Calculated properties

Task: estimate the r2SCAN meta-GGA result for SrGaSiH (P3m1) (+2.4% biaxial strain in the (10-10) plane, other dimensions held).
Answer: energy relative to the unstrained cell 8.584 meV/atom and mean in-plane stress, positive in tension 2.925 GPa

Task: estimate the r2SCAN meta-GGA result for Sn3NO4F3 (R3).
Answer: formation energy -1.4 eV per atom

Task: estimate the SevenNet-0 (machine-learned potential) result for MgIn2SiN4 (I-42m, No. 121).
Answer: volume 13 Å³ per atom

Q: What does TM give for VNbWRu3 (P4mm, No. 99)?
A: The calculated band gap is 0.0 eV.